DFT results

[SG4] C14H4Se12 [P-1, #2]: electron band mass = 2.46 m0
[WC] silver scandium gallium sulfide Ag2ScGaS4 [I-42m, #121]: electron band mass = 0.71 m0
[DFT (PBEsol)] barium copper oxide BaCu2O2 [I4_1/amd, #141], uniaxial ε_[100] = +2%, ε_⊥ = 0: electron band mass = 0.34 m0
[r2SCAN-L] SnSrN2O8 [C2/m, #12]: electron band mass = 0.71 m0
[rVV10] monoclinic benzene (C6H6) [P21/c], at 2 GPa: electron band mass = 1.15 m0
[rVV10] C20H10N2 [P-1]: electron band mass = 3.04 m0
[DFT (PBEsol)] Al4In2As3P3 [P3m1, #156], +0.75% (0001) biaxial strain: electron band mass = 0.35 m0
[MVS] Cs6OSe2 [P-3m1, #164], keeping the Rb6OSe2 lattice: electron band mass = 0.86 m0
[DFT (PBEsol)] 2H-strontium nickelate, +2.4% (11-20) biaxial strain (remark: doubtful): electron band mass = 1.29 m0
[DFT-LDA] lead cadmium selenide PbCdSe2 [P3m1, #156], pressure: 8 GPa (remark: doubtful): electron band mass = 0.73 m0
[DFT (PBEsol)] lanthanum yttrium lutetium oxide La3Y2LuO9 [P3m1, #156], (10-10) plane strained biaxially by -2.25%, remaining dimensions unchanged: electron band mass = 1.89 m0
[DFT (r2SCAN)] Mg2Hg4SeTe5 [Cm, #8]: electron band mass = 0.04 m0
[DFT (r2SCAN)] barium strontium gallium fluoride BaSrGa2F10 [C2, #5]: electron band mass = 0.58 m0
[DFT (PBEsol)] SrPbSnO4 [Cmcm]: electron band mass = 0.41 m0
[DFT-LDA] C20H17ClN2O4 [P1], at 1.5 GPa: electron band mass = 5.71 m0
[r2SCAN-L] COS (carbonyl sulfide) [R3m, #160]: electron band mass = 1.92 m0
[PBEsol+D3] magnesium zinc oxide MgZnO2 [Cm, #8], +1.6% (001) biaxial strain: electron band mass = 0.25 m0
[hybrid DFT (HSE06)] sodium strontium beryllium fluoride Na2SrBe2F8 [R-3m, #166], shear strain of +3.6% between the [11-20] and [1-100] directions: electron band mass = 0.56 m0
[DFT (r2SCAN)] Ga5NPAs3 [Imm2, #44]: electron band mass = 0.06 m0
[DFT (PBEsol)] Tl3SeO4F [I4/mcm, #140] (remark: doubtful): electron band mass = 0.87 m0
[DFT (PBEsol)] Ag3AsSe3 [R3c, #161], -1.5% (0001) biaxial strain: electron band mass = 0.36 m0
[DFT (PBEsol)] PtN2 (platinum pernitride) [Pa-3, #205], (111) plane strained biaxially by -1.5%, remaining dimensions unchanged: electron band mass = 0.80 m0
[r2SCAN+D3(BJ)] Te2O2SeS [Pm, #6], +1% (001) biaxial strain: electron band mass = 0.27 m0
[hybrid DFT (HSE06)] Cs2USe4 [I4/mmm]: electron band mass = 0.89 m0
[DFT-LDA] silver titanium fluoride Ag3TiF7 [R3m, #160]: electron band mass = 0.64 m0
[HSE06+D3] C10H6Se2 [P-1, #2], pressure: 1 GPa: electron band mass = 1.23 m0
[DFT (PBEsol)] MnCoAl4O8 [F-43m] (remark: not the ground state): electron band mass = 3.51 m0
[DFT-LDA] Ge2SnSiO8 [Pmmm, #47]: electron band mass = 0.26 m0
[SG4] AlScCs2F4Cl4 [I4/mmm, #139] (remark: doubtful): electron band mass = 5.61 m0
[DFT (r2SCAN)] C6H6GaIO2 [P-1, #2]: electron band mass = 2.62 m0
[r2SCAN+D3(BJ)] As2SSe2 [C2/m, #12], pressure: 0.5 GPa: electron band mass = 0.16 m0
[EV93] B4P3As [I-42m] (remark: doubtful): electron band mass = 0.32 m0